Calculated properties

Compound; System; Functional; Remark; Result
the reaction Al(CH3)2* → Al(CH3)* + CH3* on Mo(321); -; optB88-vdW//rev-vdW-DF2; this method puts whole depositions too far uphill; reaction energy (each species adsorbed separately) -0.62 eV
the reaction Ti(HN(CH3)2)(N(CH3)2)(NH2)* → Ti(N(CH3)2)(NH2)* + HN(CH3)2* on N/Ti-terminated TiN(100); -; optB88-vdW//rev-vdW-DF2; this method puts whole depositions too far uphill; reaction energy (each species adsorbed separately) -0.04 eV
Si(111) with one F bonded to every outermost Si atom; "etch step (*Si)2SiF2 → the surface without it + SiF2(g) (SiF2 leaving; once the site has reacted with 1 F2), A = 1.15 nm² per surface cell"; rev-vdW-DF2//r²SCAN+rVV10; "r2SCAN+rVV10 missed its lab check on desorption; an adsorbed atom starts beneath the surface; other bonds change too"; "reaction energy (to the separated products) 2.10 eV; desorption energy of the gaseous product 0.20 eV"
elementary step COH* → CO* + H* at the Al/Ni-terminated (110) surface of NiAl; -; RPBE//rev-vdW-DF2; not checked against measurements; reaction energy (each species adsorbed separately) -1.15 eV
clean tungsten (110) surface; "reaction [S]* + HfCp2Me2 → Me* + [S]Hf(C5H5)2Me* (HfCp2Me2 = bis(cyclopentadienyl)dimethylhafnium) at a full inhibitor layer of butanethiol (bound by BuSH → C4H9* + S* + ½ H2; 2.7 per nm²), slab cell with a surface area of 1.48 nm²"; rev-vdW-DF2//r²SCAN+rVV10; "not checked against measurements; the separated products may be too high"; reaction energy (from the separated reactants to the separated products) 3.47 eV
methylated amorphous SiO2 (a model of SiOCH), with 2.8 Si-CH3 and 1.4 OH per nm²; "reaction O-H* + Ru(chd)(CO)3 → O-Ru(CO)3(chd·H)* (Ru(chd)(CO)3 = tricarbonyl(1,3-cyclohexadiene)ruthenium) at a full inhibitor layer of acetic acid (bound by AcOH + OH* → C2H3O2* + H2O; 0.7 per nm²), 1.45 nm² cell"; r²SCAN+rVV10; "not checked against measurements; one patch of a glass that a learned potential made; the slab may have a lower form"; reaction energy (from the separated reactants to the adsorbed products) 1.86 eV
dissociation of Zn(acac)* into Zn* and acac* on Ir(111); acac: acetylacetonate; optB88-vdW//rev-vdW-DF2; this method puts whole depositions too far uphill; reaction energy (each species adsorbed separately) 0.25 eV
reaction NiO(Cp)* → Ni(Cp)* + O* on Ni(111); -; r²SCAN+rVV10//rev-vdW-DF2; this method puts whole depositions too far uphill; reaction energy (each species adsorbed separately) -0.06 eV
NH* + O* → OH* + N* step on the Al/Ir-terminated (110) facet of IrAl; -; rev-vdW-DF2; not checked against measurements; reaction energy (each species adsorbed separately) 0.81 eV
surface reaction CNH2(a) → NH2(a) + C(a) over Al-terminated CuAl2(001) (θ phase); -; optB88-vdW//rev-vdW-DF2; not checked against measurements; reaction energy (each species adsorbed separately) -1.08 eV
CNC(CH2)NC* → CH2CNC* + CN* on CH-precovered Ru(0001) (7.9 CH/nm²); lateral cell area: 1.02 nm²; r²SCAN+rVV10//rev-vdW-DF2; "not checked against measurements; the layer rearranges into a lower form than its reference; the layer has a lower arrangement that the search missed"; reaction energy (each species adsorbed separately) 0.15 eV
the reaction CH3CCH2* → CH2CCH2* + H* on Mo/N-terminated β-Mo2N(001); -; optB88-vdW//rev-vdW-DF2; not checked against measurements; reaction energy (each species adsorbed separately) -0.38 eV
HfSiO4 in non-crystalline form; reaction Hf-O + HCl → Hf-Cl + H-O of one molecule with one Hf-O bond, at one representative 2.24 Å Hf–O bond, attacked Hf coordinated by 6 O, leaving O by 1 Si and 2 Hf at 104° and 127° to that bond; rev-vdW-DF2 on r²SCAN+rVV10 geometries; "the same calculation in r2SCAN+rVV10 missed its lab check on reaction energies; a learned potential made the glass; other bonds change too; the search is unsure in glasses with a metal; the molecule splits at another bond first; the attacked bond doesn't fully break"; reaction energy (from the free gas and the empty glass, negative if favourable) 0.61 eV
amorphous HfO2 with 6.7 OH/nm²; reaction pyrrole → NC4H4* + H* (by N-H scission), slab cell with a surface area of 1.19 nm²; optB88-vdW//r²SCAN+rVV10; "not checked against measurements; one patch of a glass that a learned potential made"; reaction energy (from the separated reactants to the adsorbed products, with the surface annealed) -0.61 eV
amorphous Al2O3 with 7.2 OH/nm²; reaction Hf(OtBu)4 → Hf(OtBu)3* + OtBu* (Hf(OtBu)4 = tetrakis(tert-butoxo)hafnium), slab cell with a surface area of 2.22 nm²; ωB97M-V//r²SCAN+rVV10; "not checked against measurements; one patch of a glass that a learned potential made; other bonds change too; the slab has a lower form"; reaction energy (from the separated reactants to the adsorbed products, with the surface annealed) -2.15 eV
elementary step CH3N* → CH2N* + H* at the Ni/Si-terminated (111) surface of NiSi; -; optB88-vdW//rev-vdW-DF2; not checked against measurements; reaction energy (each species adsorbed separately) -0.18 eV
clean (0001) surface of titanium; etch step HCl(g) → Cl (on 3 Ti) + H (on 3 Ti) (HCl breaking its H-Cl bond), A = 1.19 nm² per surface cell; r²SCAN+rVV10; "not checked against measurements; r2SCAN+rVV10's magnetism here may be an artefact"; reaction energy (from the separated reactants to the product) -4.15 eV
otherwise hydrogen-covered silicon (001)-(2×1) surface with a germanium top layer; "reaction C2H5* → H* + C2H4(g) (β-hydride elimination; the group's β H atom goes to the Ge atom that bore the alkyl) at the two atoms of one dimer (Ge-C2H5 and Ge-H), lateral cell area of 2.36 nm²"; HSE06-D3(BJ)//r²SCAN+rVV10; not checked against measurements; reaction energy (to the separated products) 1.64 eV
the reaction SiN(CH3)2* → N(CH3)2* + Si* on Si-terminated C54-TiSi2(111); -; RPBE//rev-vdW-DF2; "not checked against measurements; the surface itself rearranges"; reaction energy (each species adsorbed separately) 0.02 eV
reaction Sc(C2H4)Cp2* → ScCp2* + C2H4* on Al/Sc-terminated Al3Sc(111); -; rev-vdW-DF2; this method puts whole depositions too far uphill; reaction energy (each species adsorbed separately) -0.43 eV
organosilicate glass (SiCOH) with two methyl groups to three Si (modelled as Si27C18O45H54); reaction Si-CH3 + CH3OH → Si-OCH3 + CH4 of one molecule with one Si-CH3 bond, at one 1.83 Å bond picked as typical, with the attacked Si bonded to 3 O and 1 C, and the leaving C to 3 H and 1 Si at angles of 108°, 111° and 113° to the bond; PBE0-D3(BJ) on r²SCAN+rVV10 geometries; "the same calculation in r2SCAN+rVV10 missed its lab check on reaction energies; the glass is a bond-switching model"; reaction energy (from the free gas and the empty glass, with the by-product removed to the gas, negative if favourable) -1.12 eV
elementary step SiHF3* → SiF3* + H* at the Co/Si-terminated (100) surface of CoSi; -; r²SCAN+rVV10//rev-vdW-DF2; "not checked against measurements; the slab's lower magnetic state isn't used"; reaction energy (each species adsorbed separately) 0.07 eV
InGaZnO4 in non-crystalline form; reaction Zn-O + H2O → Zn-OH + H-O of one molecule with one Zn-O bond, one typical site, d(Zn–O) = 1.98 Å, ∠Zn–O–X = 86°, 109° and 114° to this bond, attacked Zn coordination 4 O, leaving O coordination 3 Zn + 1 In; r²SCAN on r²SCAN+rVV10 geometries; "the same calculation in r2SCAN+rVV10 missed its lab check on reaction energies; a learned potential made the glass; other bonds change too; the search is unsure in glasses with a metal; the molecule falls apart with no barrier; includes a lasting rearrangement of the glass"; reaction energy (from the free gas and the empty glass, negative if favourable) 0.99 eV
hydroxylated monoclinic ZrO2(-111), with 4.5 bridging OH per nm², carrying the product of O-H* + RuCp2 → O-Ru(C5H5)* + CpH; reaction Ru(C5H5)* + H2 → RuH(C5H5)* + H* (with that H on an atom that held the fragment), slab cell with a surface area of 1.33 nm²; HSE06-D3(BJ)//r²SCAN+rVV10; "not checked against measurements; the precursor's own reaction is doubtful"; reaction energy (from the separated reactants to the adsorbed products) -0.73 eV
CH3NCH* → CH3N* + CH* on Al-terminated Al3Ta(110); -; r²SCAN+rVV10//rev-vdW-DF2; not checked against measurements; reaction energy (each species adsorbed separately) -0.68 eV
Nb(110) with a terrace F density of 3.3 per nm²; etch step *NbF3 + *F → NbF4(g) (the Nb is an adatom, and takes F from the terrace), A = 1.23 nm² per surface cell; rev-vdW-DF2//r²SCAN+rVV10; "not checked against measurements; the initial surface has a lower form; the product is barely a minimum"; reaction energy (to the adsorbed products, before desorption) 0.43 eV
decomposition of CHCHCCH* to CHCCH* + CH* on the Si-terminated (10-11) facet of hexagonal-phase MoSi2; -; optB88-vdW//rev-vdW-DF2; not checked against measurements; reaction energy (each species adsorbed separately) 0.12 eV
clean copper (111) surface; "reaction IiPr → C9H15N2* + H* (by C-H scission; IiPr = 1,3-diisopropylimidazol-2-ylidene), slab cell with a surface area of 1.48 nm²"; RPBE//r²SCAN+rVV10; not checked against measurements; reaction energy (from the separated reactants to the adsorbed products, with the surface annealed) 0.80 eV
amorphous Y2Si2O7; reaction Y-O + HF → Y-F + H-O of one molecule with one Y-O bond, at one 2.19 Å bond picked as typical, with the attacked Y bonded to 7 O, and the leaving O to 1 Si and 2 Y at angles of 97° and 123° to the bond; PBE0-D3(BJ) on r²SCAN+rVV10 geometries; "the same calculation in r2SCAN+rVV10 missed its lab check on reaction energies; a learned potential made the glass; other bonds change too; the search is unsure in glasses with a metal; the molecule falls apart with no barrier; the attacked bond doesn't fully break"; reaction energy (from the free gas and the empty glass, negative if favourable) -0.38 eV
formation of Al(Me-amd)(CH3)* and CH3* from Al(Me-amd)(CH3)2* at the Al/Rh-terminated (110) surface of RhAl; Me-amd: N,N'-dimethylacetamidinate; rev-vdW-DF2; this method puts whole depositions too far uphill; reaction energy (each species adsorbed separately) -0.31 eV
clean cobalt (0001) surface; "reaction Ti(NMe2)4 → C8H23N4Ti* + H* (by C-H scission; Ti(NMe2)4 = tetrakis(dimethylamido)titanium), slab cell with a surface area of 0.84 nm²"; r²SCAN+rVV10; not checked against measurements; reaction energy (from the separated reactants to the adsorbed products) -2.56 eV
the reaction TaBr5* + H* → TaBr4* + HBr* on Si-terminated TaSi2(10-12); -; optB88-vdW//rev-vdW-DF2; this method puts whole depositions too far uphill; reaction energy (each species adsorbed separately) 0.72 eV